crystal, space group, case, theory, remark, energy of substitution [eV]
CsCl-type ruthenium aluminide, -, "Au replacing Al, 1 in 16", optB88-vdW, -, 2.69
Cu2Cr3SbS8, R-3m, "Zn substituting for Cu, 1 in 4", PBEsol, -, -0.75
As3 B1 In2, "P3m1, no. 156", "Ga replacing In (site 4 of 4), 1 in 16", LDA, doubtful: it includes the strain energy of another functional's geometry, -0.49
As2 Cu1 Pd7, "I4/mmm, no. 139", "Pb replacing As, 1 in 6", MS-B86bl, doubtful: it includes the strain energy of another functional's geometry, 1.34
InBi (indium bismuthide), "P4/nmm, no. 129", "Mg replacing In, 1 in 16", HSE06, doubtful: it includes the strain energy of another functional's geometry, -0.30
Co2 Ir1 Ti3, "P-3m1, no. 164", "Ni replacing Co (site 2 of 3), 1 in 12", PET-OMat-S (machine-learned potential), -, 0.06
N5 Ti2 V1 Zr2, "R-3m, no. 166", "Hf replacing Zr, 1 in 8", r2SCAN, "doubtful: the cells may differ in a second way, such as a distortion that only some of them made, so their differences needn't come from the stated change", -0.09
Cu2 Mg1 S3 Se1 Si1, "Cm, no. 8", "O replacing S (site 1 of 2), 1 in 15", PBEsol, doubtful: it relaxed to a cell whose proportions differ from the given one's by over 8%, -1.72
beta-MgMoO4, C2/m, "Ti substituting for Mg (site 2 of 2), 1 in 4", HSE06, doubtful: it includes the strain energy of another functional's geometry, 0.37
Al2 In5 P7, "P1, no. 1", "Zn replacing In (site 2 of 5), 1 in 10", SevenNet-0 (machine-learned potential), -, 0.02
Eu1 Pt2 Si2, "C2/m, no. 12", "As replacing Si, 1 in 12", PBEsol, -, 0.49
O8 Si1 Sn6, "I-4m2, no. 119", "Pt replacing Sn, 1 in 12", SG4, -, 3.80
MnFeBr4, R-3m, "Te substituting for Br (next to 3 Mn), 1 in 16", r²SCAN+rVV10, "doubtful: the cells may be in different spin or electronic states, so their differences needn't come from the stated change", 2.09
Ga1 O4 Sc1 Zn1, "R3m, no. 160", "P replacing O (next to 3 Sc and 1 Zn), 1 in 16", PBEsol, -, 6.60
ZnTe, P6422, "C substituting for Zn, 1 in 12", HSE06, -, 6.23
TiSi2 (titanium disilicide), "P3_212, no. 153", "Zn replacing Si, 1 in 18", PBEsol, -, 1.55